According to r²SCAN+rVV10, a C atom (in C2H5OZn; bonded to 2 H, O and C) of the adsorbed product of the step O-ZnEt* + H2O2 → O-Zn(OEt)* + H2O (earlier: ZnEt2 binds at O-H and loses Et as C2H6) on (0001) face of wurtzite-structure ZnO after hydroxylation, carrying 5.6 OH bridges per nm² (0.92 nm⁻² coverage) (remark: the slab has an unscreened polarization field; the product may have lower forms) has a C–H bond length of 1.10 Å, a C–O bond length of 1.41 Å, a C-C bond distance of 1.51 Å and a vertical position with respect to the top non-H surface atom prior to adsorption of 1.4 Å.

According to r2SCAN, interstitial Si at the C core of the Frank partial of vacancy type in SiC (P63mc) (4H polytype, Burgers vector 1/4[0001], line along ⟨11-20⟩, fault plane (0001), lowest core structure found, one defect per 12.3 Å of line) (remark: this method missed its lab check in Si; may include the metastable core's own relaxation) has a binding energy to the dislocation (positive = attractive) for a mid-gap Fermi level, charge state +1 at the core and +2 in the bulk of 7.55 eV, a binding energy to the dislocation in charge state +2 (positive = attractive) of 6.96 eV, a binding energy to the dislocation in charge state +1 (positive = attractive) of 8.36 eV and a binding energy to the dislocation in charge state 0 (positive = attractive) of 8.50 eV.

At the r²SCAN+rVV10 level, a gain peak (mostly the N-C stretch of CH3 bonded to N) in the infrared difference spectrum (after less before, reacting groups only, field normal to the surface, 20 cm-1 line width) of the step Si-H* + Hf(NEtMe)4 → Si-NEtMe* + HfH(NEtMe)3 on Si(100)-(2×1), with one H on each dimer atom (1.2 nm² cell) (remark: not checked against measurements; the product may have lower forms) shows a gain in integrated IR intensity per cell, taken as that of one line of matching height of 24 km/mol.

At the RPBE//r²SCAN+rVV10 level, the reaction N-Zr(NH2)2(NMe2)* + NH3 → N-Zr(NH2)3* + HNMe2 (co-reactant's ligand exchange; following N-H* + Zr(NMe2)4 → N-Zr(NMe2)3* + HNMe2 and then N-Zr(NMe2)3* + NH3 → N-Zr(NH2)(NMe2)2* + HNMe2 and then N-Zr(NH2)(NMe2)2* + NH3 → N-Zr(NH2)2(NMe2)* + HNMe2; the grafted Zr is bonded to one N, one NH and one NH2 of the surface) on β-Si3N4(0001) slab with 6.0 NH2 and 6.0 NH surface sites per nm² (periodic cell with a 1.50 nm² cross section) (remark: not checked against measurements) shows a net energy change from isolated reactants to isolated products of 0.10 eV, an E(separated products) − E(separated reactants) at the best site found of -0.05 eV, a net energy change for adsorption plus surface reaction, starting from separated reactants and excluding product desorption of 0.37 eV and a volatile by-product desorption energy of -0.27 eV.

According to r²SCAN+rVV10 with HSE06 band edges, Li on As's site in monoclinic As2Se3 (P21/c) (on the 4e site with 3 Se neighbours at a mean 2.42 Å) has a zero-phonon line energy E_ZPL for capture of an electron by the defect with charge -1 of 1.03 eV, a Franck–Condon shift for electron capture at charge -1 of 0.33 eV, a mean phonon energy ħω for electron capture at q = -1 of 21 meV, a HR factor S, lower limit (e⁻ capture, charge state -1) of 16.1, a classical NMP barrier (e⁻ capture, initial charge state -1) of 0.36 eV and a 300 K emission peak width (FWHM) for capture of a CBM electron by the -1 charge state of 0.32 eV.

According to r2SCAN, Ag at the Mo/TaN coincidence phase boundary, (110) plane of Mo against the Ta-terminated (0001) plane of WC-type TaN (A = 1.05 nm² per solute, coincidence lattice of 15:14 surface meshes, azimuthal rotation 0.4°, TaN strained by 1.4% and -0.7%) (remark: not checked against measurements; an idealized interface, with no sites tried inside the TaN; the host has moments that may be an artifact) has a surface segregation energy, substitutional solute in bulk Mo to the TaN fracture surface, negative if bound of -2.37 eV.

According to HSE06 on r²SCAN geometries, a Zn atom (bonded to 4 O; 3.65 Å from the defect) at an O vacancy (charge 0; the missing O was bonded to 4 In; nearest metals In at 1.4 Å, In at 2.0 Å, In at 2.4 Å, In at 2.5 Å and Zn at 3.3 Å) in non-crystalline In-Zn oxide of metal composition In:Zn = 1:1 (remark: such values missed their lab check; a learned potential made the glass) has an electric quadrupole interaction constant C_Q(⁶⁷Zn) of -21.9 MHz.

At the PBEsol ΔSCF on HSE06 geometries level, an O atom (bonded to 2 Si at 1.61 to 1.65 Å with an angle of 148°; 2.2 Å from the defect's centre; 1.1 Å into the amorphous SiO2 from the Si0.5Ge0.5/SiO2 interface at the channel's upper face) at an O vacancy (charge 0; 0.1 Å into the amorphous SiO2 from the Si0.5Ge0.5/SiO2 interface at the channel's upper face) in a stack of HfO2/SiO2 on Si0.5Ge0.5(001) pseudomorphically strained to Si (remark: atoms' shifts narrowly missed their lab check; one small model of the interface; the alloy is an ordered stand-in) shows a defect-induced shift in the O 1s binding energy of the same atom of -0.10 eV, an O 1s chemical shift due to initial-state effects, relative to the same atom in the defect-free system of 0.10 eV and a core-hole screening contribution to the O 1s shift with respect to the same atom in the absence of the defect of -0.20 eV.

At the PBEsol ΔSCF on r²SCAN+rVV10 geometries level, a surface O atom (bonded to H and Ti, and to Al of the adsorbate; donating an H bond to O; 0.1 Å below the adsorbate-free surface's top heavy atom) beside the adsorbed product of the step O-H* + AlMe3 → O-AlMe2* + CH4 on hydroxylated anatase TiO2(001) surface (4.7 terminal OH/nm²) (0.78 nm⁻² coverage) (remark: its lab check passed, but had no case like this; the real surface's full reconstruction is left out; the product may have lower forms) shows an O 1s binding energy (referenced to the vacuum level of the adsorbate-free surface, calibrated to one measured line) of 537.02 eV and a ΔBE(O 1s) vs. the substrate peak of 1.33 eV.

According to r²SCAN+rVV10, the etch step (*O)3SiF + H2O(g) → (*O)2SiF(OH) + *OH (H2O breaking the Si-O back bond; biaxially strained by +4%) on α-cristobalite SiO2 cut along the (101) plane and hydroxylated to 4.9 Q³ Si–OH groups per nm² (periodic slab with a lateral area of 1.76 nm²) (remark: the reference surface relaxed to a lower form; charges from the smooth valence density) has a sum of the Bader charges of the atoms from the gas phase at the TS of -0.04 e and a combined Bader charge of the atoms originally in the gas phase, with the products still adsorbed of -0.11 e.

According to B3LYP-D4/C-PCM, Hf–O bond cleavage in Hf(OH)F2-OHf(OH)3 (a cluster model of HfO2) by F⁻ in aqueous solution (pathway with the entering group first bound to the metal, at 1 M etchant with 3 more explicit waters) (remark: this method missed its lab check; the metal has fewer neighbors than in many solids, so may react far more easily than its film; the metal may hold too few waters; ωB97M-V's barriers on metals are below measured ones; forms with a further bridge, which can be much lower, were left out) has a Gibbs free energy increase at 25 °C between the two points that define the ωB97M-V barrier of 67.1 kJ/mol.

At the r²SCAN+rVV10 level, the ligand transfer F* + AlCl2(CH3) → Cl* + AlFCl(CH3), which hands Cl to a top In atom (originally bonded to 6 F) on InF3(01-12) slab (lateral cell area of 1.17 nm²) (remark: the path is probably at a poor site) shows a Cl-In distance of the newly formed bond in the product of 2.55 Å.

At the HSE06 level, rhodium in an interstitial position in alpha-alumina (charge 0, spin 1/2, about C1 symmetry, nucleus: Al with 5 O at 1.80 to 1.98 Å, 2.42 Å from the atom with the most spin) (remark: the isotropic part lacks core polarization) shows a smallest-magnitude principal value of the ²⁷Al hyperfine tensor of -19.4 MHz, a ²⁷Al principal hyperfine constant A_ii (middle in magnitude) of -20.5 MHz and a ²⁷Al principal hyperfine constant A_ii (largest in magnitude) of -21.5 MHz.

At the B2GP-PLYP-D3(BJ)//ωB97X-D3(BJ) level, gaseous Ni(CO)2(NCMe) (name: (acetonitrile)dicarbonylnickel) (remark: not checked against measurements; the double hybrid and the other functionals disagree) shows a VIE of 9.53 eV and an adiabatic IP (cation undergoes rearrangement) of 7.97 eV.

At the r²SCAN+rVV10 level, one CO molecule on free-standing monolayer H-phase MoS2 with a seven-atom vacancy of one Mo and its six S neighbours (physisorbed) (remark: the molecule can also react with the sheet) shows an out-of-plane distance of the mass center from the middle plane of the sheet of 3.69 Å, a lateral center-of-mass offset from the defect center of 0.62 Å, an angle between the line from the molecule's O to its C and the normal that points away from the sheet of 146 degrees, a net Bader charge on the molecule of -0.02 e, a closest C(molecule)···S(sheet) contact of 3.62 Å and a closest C(molecule)···Mo(sheet) contact of 4.25 Å.

According to r2SCAN, B diffusion along the (11-22)[1-100] symmetric tilt grain boundary in hcp Ru (remark: this method missed its lab check) has a Q ∥ [1-100] (incl. any defect formation) of 2.91 eV, a Q ∥ [11-2-3] (incl. any defect formation) of 2.22 eV, a minimum activation energy over directions, referenced to bulk diffusion of 0.47 eV and a minimum Q_gb plus segregation energy, relative to lattice diffusion of -1.05 eV.

According to r2SCAN, an excess sulfur atom in a-Ta36Si14N50 (in one cell, at the most stable site, with nearby atoms Ta 2.42, Ta 2.44, Ta 2.47, Ta 2.51, N 2.72, N 2.75, Si 2.76 Å away, without zero-point energy) (remark: not checked against measurements; a cell of the glass isn't fully settled; a most stable site has a host atom moved to another place, and a lower one may have been missed; a learned potential made the glass) has a solution energy E_s per dissolved atom at the energetically preferred site, from S2 gas (spin S = 1) of -1.27 eV.

At the B3LYP-D4/C-PCM level, INT2 for aqueous H3PO4-assisted Si–N hydrolysis of the Si3N4 model cluster Si(NH2)3-NH2 (3 further explicit waters, etchant at 1 mol/L, associative path; at this point: adduct) shows a d(Si–O) of the new bond of 1.677 Å and an angle θ between the newly formed bond and the bond to the leaving group (LG) of 91 degrees.

At the HSE06 ΔSCF on r²SCAN+rVV10 geometries level, a surface Ga atom (bonded to 3 N, and to W of the adsorbate; 0.1 Å above the adsorbate-free surface's top heavy atom) beside reacted W(CO)6 (split into C6O5W (on Ga and N) and O (on Ga)) on clean GaN(10-10) (1.01 nm⁻² coverage) (remark: its lab check passed, but had no case like this; other products may be lower) shows a ΔBE(Ga 2p3/2) vs. the substrate peak of 0.73 eV.

According to HSE06 on r²SCAN geometries, the 48 Ga atoms in In-Ga-Zn oxide (amorphous, 1:4:1 metal atomic ratio) (no defects, quench #7) (remark: such values missed their lab check; a learned potential made the glass) has a mean absolute C_Q(⁷¹Ga) (all sites) of 18.0 MHz, a magnitude of the ⁷¹Ga quadrupole coupling constant C_Q averaged over the 27 atoms with 4 O nearest neighbors of 18.9 MHz, a magnitude of the ⁷¹Ga quadrupole coupling constant C_Q averaged over the 18 atoms with 5 O nearest neighbors of 17.3 MHz and a magnitude of the ⁷¹Ga quadrupole coupling constant C_Q averaged over the 3 atoms with 6 O nearest neighbors of 13.5 MHz.

According to r2SCAN, a substitutional chlorine impurity in cubic carbon (C) (No. 227) (spin state with total moment 1 μB for defect charge +2 and 2 μB for defect charge +1) (remark: the spin is unsure; this method missed its lab check) has a (+2/+1) defect level above the top of the valence band of 0.69 eV and a (+2/+1) defect level below the bottom of the conduction band of 3.67 eV.

According to r²SCAN+rVV10, the reaction Zn(C2H5)2(g) → ZnC2H5* + C2H5* (dissociative adsorption; ZnC2H5 goes to the N atom and C2H5 to the Al atom) at two bonded surface atoms (bare Al and bare N) on pristine AlN(11-20) (periodic cell with a 1.07 nm² cross section) (remark: the path is probably at a poor site) has a surface-normal dipole change per cell (outward positive), from the surface before the step to the adsorbed products of 0.13 e Å.

At the HSE06 level, Ti on Hf's site next to interstitial N in monoclinic HfO2 (P21/c) (net spin 0 μB at charge -1 and 1 μB at charge -2, in a metastable form at charge -1) (remark: one charge is never the lowest (negative U); such values missed their lab check) shows a 0 K emission peak width (FWHM) for capture of a CBM electron by the -1 charge state of 0.56 eV.

According to r2SCAN, an O vacancy with added N near the Al2O3/4H-SiC(0001) interface (a-Al2O3, 0.8 Å from interface 1 with the Si-terminated (0001) face of 4H-SiC) (remark: one site in one model; includes a wider rearrangement of the stack; not checked against measurements) has a dissociation energy for release of a free N atom, defect charge q = 0 in both initial and final states of 5.90 eV, an E_b vs. free N atom (E_F = E_v + E_g/2 in 4H-SiC, > 0 if bound) of 6.63 eV and a N binding energy E_b (free-atom reference, positive if bound, E_F at the 4H-SiC CBM) of 7.93 eV.